Computed values

Formula; Space group; Case; Method; Result
trigonal ordered In0.5Al0.5P; P3m1, #156; -; DFT (PBEsol); "unit cell dimension a 4.001 Å; c 13.17 Å; ρ_calc 3.706 g/cm^3; nearest-neighbor distance averaged over all atoms 2.425 Å"
Zr2SiC; P63/mmc; -0.5% biaxial strain in the (0001) plane; DFT (r2SCAN); "unit cell dimension a 3.308 Å; c 13.61 Å; ρ_calc 5.731 g/cm^3; nearest-neighbor distance averaged over all atoms 2.441 Å; shortest C nearest-neighbour distance 2.307 Å; first-shell C bond distance (max.) 2.307 Å"